hydroxylated α-cristobalite SiO2(101) (single silanols, 4.9 OH/nm²), reaction Ta-O-H* + ZnEt2 → Ta-O-ZnEt* + C2H6 (next cycle's ligand exchange; following O-H* + TaCl5 → O-TaCl4* + HCl and then O-TaCl4* + H2O → O-TaCl3(OH)* + HCl and then O-TaCl3(OH)* + H2O → O-TaCl2(OH)2* + HCl and then O-TaCl2(OH)2* + H2O → O-TaCl(OH)3* + HCl and then O-TaCl(OH)3* + H2O → O-Ta(OH)4* + HCl; the grafted Ta is bonded to one O and one OH of the surface), slab area 1.63 nm² per cell; r²SCAN+rVV10 (remark: this method missed its lab check on barriers); activation energy E_a measured from the adsorbed state: 0.24 eV; saddle-point energy relative to the reactant asymptote: -0.55 eV; reverse activation barrier from an intermediate: 1.33 eV; largest energy rise from any state to any later state along the reaction coordinate, including product desorption: 0.24 eV
(0001) surface of fluorinated α-Al2O3, 10.2 F atoms/nm², ligand transfer F* + SiCl3(CH3) → Cl* + SiFCl2(CH3), which hands Cl to a top Al atom (originally bonded to 2 O and 2 F), 1.37 nm^2 surface supercell; rev-vdW-DF2//r²SCAN+rVV10 (remark: r2SCAN+rVV10 missed its lab check on barriers; the barrier may be largely the molecule's release from another site; the starting site has a lower form); E_a from the adsorbed state: 0.53 eV; saddle-point energy relative to the separated reactants: 0.15 eV; backward barrier from the adsorbed product state: 0.48 eV
HfF4 (100) surface, ligand transfer F* + TiCl4 → Cl* + TiFCl3, which hands Cl to a top Hf atom (originally bonded to 6 F; already with 1 Cl in place of as many F), 1.52 nm^2 surface supercell; ωB97M-V//r²SCAN+rVV10 (remark: r2SCAN+rVV10 missed its lab check on barriers; a lower path may exist; the barrier may be largely the molecule's release from another site); E_a from the adsorbed state: 1.04 eV; saddle-point energy relative to the separated reactants: 0.06 eV; backward barrier from the adsorbed product state: 0.45 eV
(100) surface of β-ZrF4 with one ZrF4 unit added, ligand transfer F* + BCl3 → Cl* + BFCl2, which hands Cl to the added Zr atom (originally bonded to 6 F), 1.54 nm^2 surface supercell; rev-vdW-DF2//r²SCAN+rVV10 (remark: r2SCAN+rVV10 missed its lab check on barriers); E_a from the adsorbed state: 0.06 eV; saddle-point energy relative to the separated reactants: -0.18 eV; reverse barrier (from the adsorbed state): 0.27 eV
amorphous Si3N4 slab bearing 4.3 NH2 and 4.3 NH per square nanometer of surface, etch step (*N)2(*NH)SiF + HCl(g) → (*N)(*NH)SiClF + *NH (HCl breaking the Si-N back bond (to *N)), Si site with initial bond lengths Si-F 1.61 Å and Si-N 1.70, 1.78, 1.82 Å, breaking the 1.78 Å bond, 1.16 nm² cell; HSE06-D3(BJ)//r²SCAN+rVV10 (remark: r2SCAN+rVV10 missed its lab check on barriers; a higher saddle may lie on the way; a proton is already shared or passed in the adsorbed state; its edge-sharing tetrahedra may be unusually reactive; one patch of a glass that a learned potential made; one site of one small amorphous model; the saddle covers only part of the step; the surface is metastable, as it has a lower form); E_a (from the adsorbed state): 1.46 eV
a-InGaZnO4 slab with a surface OH concentration of 6.9 per nm², reaction O-ZnMe* + H2O → O-Zn(OH)* + CH4 (co-reactant's ligand exchange; following O-H* + ZnMe2 → O-ZnMe* + CH4; the grafted Zn is bonded to two O of the surface), slab area 1.16 nm² per cell; RPBE//r²SCAN+rVV10 (remark: r2SCAN+rVV10 missed its lab check on barriers; a lower path may exist; one patch of a glass that a learned potential made; the barrier may be largely the molecule's release from another site); activation energy E_a measured from the adsorbed state: 1.63 eV; saddle-point energy relative to the reactant asymptote: 1.44 eV; backward activation energy from the adsorbed product complex: 0.87 eV
H/Si(111) at a coverage of one H on every top-layer Si atom, etch step (*Si)3Si• + IF5(g) → (*Si)3SiF + IF4(g) (the dangling bond taking F from IF5), supercell cross-section 1.15 nm²; HSE06-D3(BJ)//r²SCAN+rVV10 (remark: this method missed its lab check on barriers; semilocal DFT tends to lower or remove radicals' barriers); E_a (from the adsorbed state): 0.27 eV; saddle-point energy relative to the separated-reactant asymptote: -0.15 eV
fluorinated rutile SnO2(110) (4.7 terminal F/nm², 4.7 bridging F/nm²), etch step *SnF + *O + HF(g) + H2O(g) → *SnF-F + *O-H + H2O(g), where F is shared with Sn and Sn (HF splitting its H-F bond over SnF and O, with H2O as the proton's relay), 1.29 nm^2 surface supercell; ωB97M-V//r²SCAN+rVV10 (remark: not checked against measurements; a barrierless path may exist; a higher saddle may lie on the way; sensitive to the slab's thickness; the products lie above the transition state; the saddle covers only a later part of the step); energy barrier from the start of the reaction path: 0.15 eV; saddle-point energy relative to the separated reactants: -0.96 eV
otherwise hydrogen-covered (110) surface of silicon, reaction CH3* + H* → CH4(g) (recombinative desorption) at two top atoms that face each other across a trough (Si-CH3 and Ge-H), slab area 1.25 nm² per cell; HSE06-D3(BJ)//r²SCAN+rVV10 with a ωB97M-V cluster correction (remark: r2SCAN+rVV10 missed its lab check on barriers); energy barrier from the path's initial state: 3.07 eV
bare zinc-blende ZnS(110), etch step *SH + *SH → *S + H2S(g) (H2S forming from SH and a neighbouring SH; once the site has reacted with 2 HF), 1.22 nm² cell; HSE06-D3(BJ)//r²SCAN+rVV10 (remark: not checked against measurements; a higher saddle may lie on the way; a lower path may exist; the initial surface may have a lower form; the saddle covers only a later part of the step; the saddle may be that of another motion); energy barrier from the start of the reaction path: 1.48 eV
glassy Al3O3N, reaction Al-N + NH3 → Al-NH2 + H-N of one molecule with one Al-N bond, at a 1.91 Å scissile bond chosen as representative, where the attacked aluminum has 1 O and 3 N ligands and the leaving nitrogen binds 4 Al, its other bonds at 87°, 113° and 114° to this one; rev-vdW-DF2 on r²SCAN+rVV10 geometries (remark: barely checked against measurements; a learned potential made the glass; other bonds change too; probably about 0.2 eV too low, to judge by coupled cluster on molecules; the search is unsure in glasses with a metal; includes the molecule's move from another atom, where it may react more easily; the attacked bond doesn't fully break); E_a (from the molecule's lowest state next to the bond): 1.54 eV
clean (001) face of ZrO2 in the monoclinic phase, etch step CH3F(g) → CH3 (on 1 O) + F (on 2 Zr) (CH3F breaking its C-F bond), supercell cross-section 1.07 nm²; r²SCAN+rVV10 (remark: not checked against measurements; the surface is metastable, as it has a lower form); E_a (from the adsorbed state): 1.29 eV; saddle-point energy relative to the separated-reactant asymptote: 0.39 eV; ΔE‡_rev: 3.11 eV